Compound  Space group  Case  Method  Remark  Result  experiment
gray As  #166  +1% [1-100] uniaxial strain  PET-OMAD-S+D3(BJ) (machine-learned potential)  doubtful: it relaxed to a cell whose proportions differ from the given one's by over 8%; without LO-TO splitting  highest Γ-point phonon frequency 227 cm^-1  unstrained As (R-3m): highest zone-centre phonon 257 cm⁻¹ (A1g mode, crystalline arsenic, Raman)
CI3F  Pnma  at 3 GPa  LDA  doubtful  average electron effective mass 1.41 m₀  -
C16H14IN3S2  #1  -  r2SCAN+rVV10  -  average electron effective mass 3.58 m₀  -
BeFe2Si  #225  constrained to the CoFe2Si lattice  HSE06  -  magnetic moment 0.4 μB per atom  -
KAlBiH  #156  -  PBEsol  -  volume per atom 26 Å³ per atom  -
NaMnAsO4  #82  -  HSEsol  -  highest spin moment of any atom 4.510 μB  -
Pd8Ni3Pt  #1  -  HSE06  -  density of electronic states g(E) within roughly 0.4 eV on either side of the Fermi level 0.393 states/eV per atom; spin polarization ratio near the Fermi energy -36.29 %; highest spin moment of any atom 1.469 μB  -
CdHg3Zn4Te8  #156  -  PBEsol  -  bulk modulus B_0 45 GPa  -
CaSbO3  #148  shear strain of +1.5% between the [11-20] and [0001] directions  SevenNet-l3i5 (machine-learned potential)  -  elastic strain energy 0.518 meV/atom; σ_shear 0.784 GPa  -
CrMoAs2  #26  at a pressure of 4 GPa  PBEsol  -  calculated band gap 0.0 eV  -
TiSn  I4/mmm  -  r2SCAN  -  density of electronic states g(E) within roughly 0.2 eV on either side of the Fermi level 0.896 states/eV per atom; ⟨v_F⟩ 3.441 10⁵ m/s  -
HfS2  #187  -  rev-vdW-DF2  -  calculated band gap 0.2 eV  HfS2 (hexagonal): band gap 2.0 eV (indirect)